Computed values

With r2SCAN, we obtain for tetragonal La2Ir4AuSn3 (P-4m2) a calculated E_gap with SO coupling of 0.00 eV.
With r2SCAN+rVV10, we obtain for monoclinic RbTl2SeF (P2_1/m) a minimum thallium–fluorine bond distance d_min of 2.36 angstrom, a minimum rubidium–fluorine bond distance d_min of 2.68 angstrom and a minimum thallium–selenium bond distance d_min of 3.01 angstrom.
With r2SCAN, we obtain for hexagonal Zr9Ta4Pt (P6_3/mmc) a DOS at the Fermi level of 1.13 per eV per atom.
With r2SCAN+rVV10, we obtain for rhombohedral Tl2AgI3 (R-3) a hole eff. mass (ab plane) of 1.5 m_e and a mh* along c of 1.1 m_e.
Calculations on C5H2S4 (P212121) with r2SCAN+rVV10 yield an average partial charge on carbon by Bader partitioning of -0.29 e, an average partial charge on hydrogen by Bader partitioning of 0.13 e and an average partial charge on sulfur by Bader partitioning of 0.30 e.
With r2SCAN+U, we obtain for triclinic MgTi3V5O16 (P1) an average partial charge on magnesium by Bader partitioning of 1.76 e, an average partial charge on titanium by Bader partitioning of 2.32 e, an average partial charge on vanadium by Bader partitioning of 2.11 e and an average partial charge on oxygen by Bader partitioning of -1.21 e.
Calculations on SrCaPd (P21/m) with r2SCAN+rVV10 yield a DOS at the Fermi level of 0.49 per eV per atom.
Calculations on orthorhombic Zr3Nb (Cmcm) with r2SCAN yield a mean atoms-in-molecules (AIM) basin volume for Zr of 19.8 Å3 and a mean atoms-in-molecules (AIM) basin volume for Nb of 28.5 Å3.
With r2SCAN, we obtain for Y2PdPt9 (P4/mmm) a L* value of 80, an a* (CIELAB colour) of -3, a b* coordinate in CIELAB colour space of -1 and a chroma C* of 3.
With r2SCAN+rVV10, we obtain for trigonal Li2Hf(BO3)2 (P-3) a mean atoms-in-molecules (AIM) basin volume for Li of 3.4 Å3, a mean atoms-in-molecules (AIM) basin volume for Hf of 9.8 Å3, a mean atoms-in-molecules (AIM) basin volume for B of 1.6 Å3 and a mean atoms-in-molecules (AIM) basin volume for O of 16.0 Å3.
With r2SCAN, we obtain for YbCu2 (P63/mmc) a reflectance (λ = 450 nm) of 53 %, a reflectance (λ = 550 nm) of 58 %, a reflectance (λ = 633 nm) of 66 % and a reflectance (λ = 650 nm) of 67 %.
With r2SCAN+U+rVV10, we obtain for PbFe(TeO3)2 (C2/c) an average partial charge on lead by Bader partitioning of 1.51 e, an average partial charge on iron by Bader partitioning of 1.44 e, an average partial charge on tellurium by Bader partitioning of 2.29 e and an average partial charge on oxygen by Bader partitioning of -1.26 e.